Simulation summary

formula & space group & case & functional & remark & result \\
\hline
InGaZnO4 & P2/m & Mg on Zn's site next to interstitial F, Ga and Zn ordered in rows, charge 0, spin 1/2, about C1 symmetry, nucleus: Ga with 4 O at 1.81 to 1.86 Å, 1.81 Å from the atom with the most spin & r2SCAN on HSE06 geometries & a lower, rearranged state exists & ⁶⁹Ga nuclear quadrupole coupling eQV_zz/h -11.6 MHz; spin-up minus spin-down electron count in the atom's Voronoi cell -0.008 electrons \\
corundum (aluminum oxide) & - & C dopant on an Al site neighboring a C dopant on an Al site (C_{Al}–C_{Al}), in its lowest form at each charge & DFT-HSE06 & not checked against measurements & lowest principal value of the force dipole tensor at defect charge q = +2, Fermi level at the top of the valence band (positive when it dilates the crystal) -12.6 eV; intermediate principal component of the defect elastic dipole in charge state +2, Fermi energy at the valence-band maximum, positive for a defect that expands the host -5.5 eV; largest principal elastic dipole component, q = +2, Fermi level referenced to and set at the VBM (positive sign for lattice dilation) 29.2 eV \\
amorphous In-Zn mixed oxide with a molar In-to-Zn ratio of 2:1 & - & In atom (bonded to 6 O; 3.74 Å from the defect) at interstitial H (charge -1; as H on metal; nearest metals In at 1.9 Å, In at 2.1 Å, In at 3.6 Å, In at 3.7 Å and In at 3.8 Å) & DFT-r2SCAN & not checked against measurements; a learned potential made the glass; usually not the lowest form at this charge; without the cell's charged background, about 0.2 eV higher per unit of positive charge; with the core hole its sign may differ & initial-state indium 1s core-electron binding energy minus its mean value in the film without defects -0.08 eV; initial-state chemical shift of the In 1s XPS binding energy from the same atom's defect-free value -0.12 eV \\
Rh(111) with adsorbed RhCl(PF3)2 & - & - & detailed balance with unit sticking on optB88-vdW//rev-vdW-DF2 & the same calculation in rev-vdW-DF2 missed its lab check on binding energies & log10 of the rate constant for desorption in s⁻¹ at 200 °C -17.1; log10 of the rate constant for desorption in s⁻¹ at 300 °C -11.0; log10 of the rate constant for desorption in s⁻¹ at 400 °C -6.7 \\
Si–O bond cleavage in SiF3-OSiF3 (a cluster model of SiO2) by OH⁻ in aqueous solution & - & 3 further explicit waters, etchant at 1 mol/L, associative path & LC-ωPBE-D3(BJ)/SMD//B3LYP-D4 & this method missed its lab check & overall free-energy barrier ΔG‡ (25 °C, largest climb from the reactants or any earlier minimum) 50.8 kJ mol⁻¹; log10 of the Eyring rate constant per bond (s⁻¹) at 25 °C and 1 M etchant 3.9 \\
SiMe(OMe)3 adsorbed on α-cristobalite SiO2(101) with 4.9 single silanols per nm² & - & coverage 0.61 per nm², intact & r2SCAN+rVV10 & - & substrate deformation energy E_def,sub 0.32 eV; E(adsorbate in adsorbed geometry) − E(relaxed free adsorbate) 0.21 eV; interaction energy (E_int) of the distorted fragments, adsorbate and surface -1.63 eV; nonlocal dispersion contribution to the adsorption energy -0.39 eV \\
amorphous In-Ga-Zn oxide (In:Ga:Zn = 1:3:6) & - & In atom (bonded to 4 O; to 5 O without the defect; 2.66 Å from the defect) at an O vacancy holding one H (charge +1; as H on metal; the missing O was bonded to 1 In, 1 Ga and 1 Zn; nearest metals Ga at 2.0 Å, Zn at 2.3 Å, In at 2.7 Å, Zn at 3.3 Å and Zn at 3.5 Å) & LAK on r2SCAN geometries & such values missed their lab check, which had only other elements; a learned potential made the glass; includes a lasting rearrangement of the glass & C_Q (e²qQ/h) of ¹¹⁵In 588 MHz \\
interstitial H near the interface of SiO2 on the polar faces of 4H-SiC & - & 1.6 Å into the amorphous SiO2 from interface 1, the Si face, (0001), of 4H-SiC against SiO2, bonded to 1 O at charge +1, bonded to 1 Si at charge -1 & HISS & one site in one model; one charge is only metastable; the H stays a proton, with its electrons on the stack's own atoms; the same calculation in HSE06 missed its lab check & (+1/0) charge transition level above the VBM of 4H-SiC 3.72 eV \\
carbon-doped oxide (SiCOH) with one CH3 per Si (amorphous Si22C22O33H66 model) & - & reaction Si-O + H2 → Si-H + H-O of one molecule with one Si-O bond, at one 1.63 Å bond picked as typical, with the attacked Si bonded to 3 O and 1 C, and the leaving O to 2 Si at an angle of 133° to the bond & PBE0-D3(BJ) on r2SCAN+rVV10 geometries & barely checked against measurements; the glass is a bond-switching model; probably about 0.2 eV too low, to judge by coupled cluster on molecules & TS energy (relative to the isolated molecule and bare glass) 2.63 eV; barrier height from the molecule's lowest-energy configuration adjacent to the bond 2.51 eV \\
gaseous Ti(OtBu) & - & name: (tert-butoxo)titanium & ωB97M-V without VV10//ωB97X-D3(BJ) & a ground state's spin is unsure & permanent electric dipole moment 0.61 D \\
bare (010) surface of NiSi (space group Pnma, b < a and b < c) & - & surface Si atom (bonded to H, 4 Ni and Si; 0.1 Å above the adsorbate-free surface's top heavy atom) beside reacted B2H6 (split into B2H5 (on Ni and Si) and H (on Si)), coverage 0.89 per nm² & r2SCAN ΔSCF on r2SCAN+rVV10 geometries & its lab check passed, but had no case like this; the thin slab distorts; the surface is metastable, as it has a lower form; other products may be lower & Si 2p3/2 core-level binding energy relative to EF (calibrated against one experimental peak) 99.17 eV; binding energy offset of the silicon 2p3/2 photoemission peak from the substrate's own peak -0.40 eV; Si 2p3/2 BE shift from the substrate line (initial-state part only) -0.51 eV; core-hole screening contribution to the Si 2p3/2 BE shift relative to the substrate signal 0.11 eV \\
one added water molecule (whole or as two hydroxyls) in amorphous In-Ga oxide (In:Ga = 1:2) & - & at a site beside a void where it rests at charge 0 as two hydroxyls, with O bonded to In at 2.12 Å, In at 2.17 Å, and O bonded to Ga at 1.93 Å, In at 2.19 Å, Fermi level at the conduction band minimum, against water vapour & HSE06 (relaxed in HSE06) & a learned potential made the glass; not checked against measurements, and a related check on crystals missed; without dispersion; one site in one model & ΔEf (charge 0) -0.69 eV \\
first transition state in the aqueous cleavage of the Si-N bond of Si(NHSiH3)2F-NHSiH3 (a cluster model of silicon nitride) by HF with H3PO4 & - & 3 further explicit waters, etchant at 1 mol/L, its parts already together, associative path; at this point: Si-F forms and H transfer & ωB97M-V/SMD//B3LYP-D4 & - & WBI of the Si–N bond to the leaving group 0.57; IAO net charge q(Si) of the central atom 1.87 e; IAO charge q(N) of the leaving atom -0.98 e; bond order (Wiberg) of the nascent Si–F bond 0.07 \\
amorphous HfO2 with 6.7 OH per nm² & - & reaction Ru(tmm)(CO)3 → Ru(tmm)(CO)2* + CO (Ru(tmm)(CO)3 = tricarbonyl(trimethylenemethane)ruthenium) at a full inhibitor layer of aniline (bound by aniline + OH* → C6H6N* + H2O; 4.2 per nm²), less one molecule per cell,, 1.19 nm² cell & optB88-vdW//r2SCAN+rVV10 & not checked against measurements; from a constrained structure, not a true saddle; one patch of a glass that a learned potential made & ΔE‡ relative to the separated reactants 1.68 eV; barrier height measured from the adsorbed state 2.38 eV; shift of the transition-state energy by the inhibitor, inhibited less uninhibited surface, each at its best site 1.10 eV \\
formation of SiI3* and an adsorbed fluorine atom from SiFI3* on silicon-terminated C49-type TiSi2(021) (Miller indices for a < c < b) & - & - & harmonic transition-state theory on optB88-vdW//rev-vdW-DF2 & the same calculation in rev-vdW-DF2 missed its lab check on barriers; the path may rise further; only an estimate, as no saddle converged & log10 of the forward rate constant in s⁻¹ at 200 °C 12.9; log10 of the forward rate constant in s⁻¹ at 300 °C 12.9; log10 of the forward rate constant in s⁻¹ at 400 °C 12.9; log10 of the probability of reaction per surface impingement from the gas at 300 °C 0.0 \\
HfO2 (polar orthorhombic, No. 29) doped with Al on 3.12% of cation sites and F on 1.56% of anion sites & - & stress-free, one quasi-random Hf31AlO63F cell, single domain, axis 1 the long one and 3 along the polarization as counted from fluorite & DFT-PBEsol & not checked against measurements & second-order elastic constant C11 366 GPa; second-order elastic constant C22 391 GPa; second-order elastic constant C33 387 GPa; second-order elastic constant C23 130 GPa; second-order elastic constant C13 109 GPa; second-order elastic constant C12 141 GPa \\
the gas-phase reaction [RhCl(PF3)2]2 → 2 RhCl(PF3)2 & - & - & CCSD(T)//PBE0-D3(BJ) & not checked against measurements & dissociation enthalpy at 298 K 238.5 kJ mol⁻¹ \\
InAl7N8 & Cm & Y on In's site, an ordered alloy & DD-RSH-CAM & a charge may not be stable & highest stable charge state 2 e \\
aqueous-phase Ga–O bond scission by HF + H3O⁺ in the Ga2O3 model cluster Ga(OH)F(H2O)-OGa(OH)2(H2O) & - & 3 further explicit waters, etchant at 1 mol/L, its parts already together, an alternative to the lowest path found, a path on which the metal first binds the new group & ωB97M-V/SMD//B3LYP-D4 & this method missed its lab check; the metal has fewer neighbors than in many solids, so may react far more easily than its film; the metal may hold too few waters; ωB97M-V's barriers on metals are below measured ones; forms with a further bridge, which can be much lower, were left out & overall free-energy barrier ΔG‡ (25 °C, largest climb from the reactants or any earlier minimum) 48.8 kJ mol⁻¹ \\
Fe + Pd system (two neutral atoms in free space) & - & lowest electronic state found, relative to the separate atoms & scalar-relativistic MP2 & not checked against measurements; less sure, as one determinant describes the pair poorly & interaction energy at a separation of 1.2 Å 42.47 eV; interaction energy at a separation of 1.5 Å 9.934 eV; interaction energy at a separation of 1.6 Å 5.454 eV \\
dissociation step *Ru(CO)2 → *Ru(CO) + *CO on the (10-11) facet of Ru & - & - & harmonic transition-state theory on rev-vdW-DF2 & this method missed its lab check on barriers & log10 of the forward rate constant in s⁻¹ at 200 °C 9.2; log10 of the forward rate constant in s⁻¹ at 300 °C 9.9; log10 of the forward rate constant in s⁻¹ at 400 °C 10.4; 300 °C reverse rate constant per site at unit coverages, log10(k/s⁻¹) 8.6 \\
gas-phase dissociation Ta(NtBu)(NMe2) → Ta(NtBu) + NMe2 & - & - & B2GP-PLYP-D3(BJ)//ωB97X-D3(BJ) & not checked against measurements & BDE(0 K) 3.85 eV \\
one Re atom on free-standing monolayer 1H-MoS2 with O in place of one S of the upper face & - & at its deepest site & r2SCAN+rVV10 & - & z (mid-plane of the sheet = 0) -1.51 angstrom; Bader charge of Re 0.71 e; Hirshfeld spin population of Re, N↑ − N↓ 0.29 μB; total spin moment M_tot 1 μB; shortest Re–S interatomic distance 2.23 angstrom; shortest Re–Mo interatomic distance 2.24 angstrom \\
SiO2 on Si(001) (model 2) & - & O atom (bonded to 2 Si at 1.62 to 1.64 Å with an angle of 145°; 3.4 Å from the defect's centre; 1.4 Å into the amorphous SiO2 from the interface) at a Si dangling bond (backed by three Si, a model of the Pb1 centre) (charge 0; spin moment 1 μB; 1.1 Å into the Si from the interface) in a stack & HSE06 ΔSCF & atoms' shifts narrowly missed their lab check; one small model of the interface; the mean of any spin-split line & O 1s binding energy shift relative to the average inside the defect-free amorphous SiO2 -0.35 eV \\